Computed values

- MgZrN₂ (I4₁/amd), Nb(Zr): r2SCAN with HSE06 band edges (+/0) charge transition level above the VBM 1.59 eV, (+/0) charge transition level below the CBM 0.00 eV